the loss of one H atom from adsorbed BHI to the Mo(321) surface, leaving BI* and H* was studied in RPBE//rev-vdW-DF2 (remark: a lower path, on which other bonds change too, may exist; further bonds break past the saddle), where its activation energy (Ea) relative to the adsorbed reactant state equals 0.66 eV.
dissociation of adsorbed N₂H₄ into 2 adsorbed NH₂ on Ru(0001) at an O precoverage of 11.8 nm⁻² (1.02 nm² cell) was studied in optB88-vdW//rev-vdW-DF2 (remark: the same calculation in rev-vdW-DF2 missed its lab check on clean surfaces' barriers; the layer rearranges into a higher form than its reference, and a lower one may exist), where its activation energy (Ea) relative to the adsorbed reactant state equals 0.96 eV, its ETS − E(separately adsorbed products) equals 1.74 eV and its transition-state destabilization relative to the clean surface, both energies referenced to the gas (positive = less stable) equals 0.90 eV.